GFN1-xTB (tight binding) run on trigonal TaSi4C5 (No. 156) finished: density of states N(E) averaged over approximately EF ± 0.2 eV = 0.365 states/eV per atom
DFT (r2SCAN) run on orthorhombic Cu2IrAg (No. 47) finished: density of states N(E) averaged over approximately EF ± 0.2 eV = 0.822 states/eV per atom, average electron speed at the Fermi level = 3.835 10⁵ m/s, Drude plasma energy ħω_p averaged over directions = 5.684 eV, directionally averaged resistivity–mean free path product = 7.611 10⁻¹⁶ Ω m²
DFT (PBEsol) run on MgLaPt (P4/nmm) finished: density of states N(E) averaged over approximately EF ± 0.2 eV = 0.661 states/eV per atom, Hill shear modulus = 17.40 GPa, Hill-averaged Young's modulus = 48.58 GPa, second-order elastic constant C11 = 99.95 GPa, second-order elastic constant C12 = 72.31 GPa, second-order elastic constant C13 = 67.22 GPa
hybrid DFT (HSE06) run on CoB (P63/mmc) finished: density of states N(E) averaged over approximately EF ± 0.2 eV = 0.120 states/eV per atom
DFT (r2SCAN) run on orthorhombic Ta2Pb (No. 63) finished: density of states N(E) averaged over approximately EF ± 0.2 eV = 0.467 states/eV per atom
DFT (PBEsol) run on cubic NiCuAl2 (No. 225) finished: density of states N(E) averaged over approximately EF ± 0.2 eV = 0.228 states/eV per atom, average electron speed at the Fermi level = 10.22 10⁵ m/s, Hill shear modulus = 66.58 GPa, Hill-averaged Young's modulus = 174.7 GPa, second-order elastic constant C11 = 192.2 GPa, second-order elastic constant C12 = 136.2 GPa
SOGGA run on trigonal SnSiC (No. 164), under uniaxial strain of -1.5% in the [1-100] direction finished: density of states N(E) averaged over approximately EF ± 0.2 eV = 0.139 states/eV per atom, energy relative to the unstrained structure = 2.090 meV per atom, tension-positive uniaxial stress = -2.521 GPa
hybrid DFT (HSE06) run on V2Ir3Ga (P4/mmm) finished: density of states N(E) averaged over approximately EF ± 0.2 eV = 0.593 states/eV per atom
DFT (PBEsol) run on Ge2Sn5Si (Cmm2), +1.5% biaxial strain in the (001) plane finished: density of states N(E) averaged over approximately EF ± 0.2 eV = 0.122 states/eV per atom, energy relative to the unstrained structure = 3.304 meV per atom, average in-plane stress (tensile positive) = 1.109 GPa
HISS run on rhombohedral VN2S6 (No. 146), ε_biax = +2.25% in the (0001) plane, all other strains zero finished: density of states N(E) averaged over approximately EF ± 0.2 eV = 0.309 states/eV per atom
optB88-vdW run on CaRhSi3 (I4mm) finished: density of states N(E) averaged over approximately EF ± 0.2 eV = 0.381 states/eV per atom
DFT (PBEsol) run on tetragonal TaWGeSi3 (No. 99), (100) in-plane biaxial strain of -0.8% finished: density of states N(E) averaged over approximately EF ± 0.2 eV = 0.229 states/eV per atom, energy relative to the unstrained structure = 2.146 meV per atom, average in-plane stress (tensile positive) = -3.114 GPa
DFT (PBEsol) run on orthorhombic In5Zn (No. 65) finished: density of states N(E) averaged over approximately EF ± 0.2 eV = 0.443 states/eV per atom, Drude plasma energy ħω_p averaged over directions = 10.23 eV, directionally averaged resistivity–mean free path product = 6.977 10⁻¹⁶ Ω m²
BEEF-vdW run on tetragonal ordered In0.5Al0.5Sn (No. 123) finished: density of states N(E) averaged over approximately EF ± 0.2 eV = 0.464 states/eV per atom, average electron speed at the Fermi level = 10.70 10⁵ m/s
DFT (r2SCAN) run on ZnAu2Al (P4/mmm), on the lattice of MgAu2Al finished: density of states N(E) averaged over approximately EF ± 0.2 eV = 0.232 states/eV per atom, average electron speed at the Fermi level = 13.16 10⁵ m/s
optB86b-vdW run on hexagonal Zr3CoNi2Al3 (No. 189) finished: density of states N(E) averaged over approximately EF ± 0.2 eV = 0.721 states/eV per atom
r2SCAN+SOC run on tetragonal Sr2MgAg (No. 99) finished: density of states N(E) averaged over approximately EF ± 0.2 eV = 0.529 states/eV per atom, average electron speed at the Fermi level = 5.146 10⁵ m/s
DFT (LDA) run on rhombohedral Ga2NAs (No. 160), pressurized to 6 GPa finished: density of states N(E) averaged over approximately EF ± 0.2 eV = 0.133 states/eV per atom
rVV10 run on trigonal Zr3S4Te2 (No. 156) finished: density of states N(E) averaged over approximately EF ± 0.2 eV = 0.285 states/eV per atom, Hill shear modulus = 19.72 GPa, Hill-averaged Young's modulus = 49.44 GPa, second-order elastic constant C11 = 95.62 GPa, second-order elastic constant C12 = 22.03 GPa, second-order elastic constant C13 = 12.67 GPa
DFT (r2SCAN) run on tetragonal SrPdP (No. 109), under uniaxial strain of -1% in the [100] direction finished: density of states N(E) averaged over approximately EF ± 0.2 eV = 0.415 states/eV per atom, energy relative to the unstrained structure = 0.646 meV per atom, tension-positive uniaxial stress = -0.929 GPa
OFR2 run on tetragonal MgY2Ag (No. 123) finished: density of states N(E) averaged over approximately EF ± 0.2 eV = 0.973 states/eV per atom, average electron speed at the Fermi level = 2.942 10⁵ m/s
r2SCAN+D3(BJ) run on tetragonal ordered Sn0.5Ge3.5C (No. 119), (100) in-plane biaxial strain of +2% (remark: doubtful) finished: density of states N(E) averaged over approximately EF ± 0.2 eV = 0.176 states/eV per atom
optB88-vdW run on orthorhombic La2Ga3C (No. 44) finished: density of states N(E) averaged over approximately EF ± 0.2 eV = 0.467 states/eV per atom
rev-vdW-DF2 run on tetragonal ZrTi2B2 (No. 139) finished: density of states N(E) averaged over approximately EF ± 0.2 eV = 0.804 states/eV per atom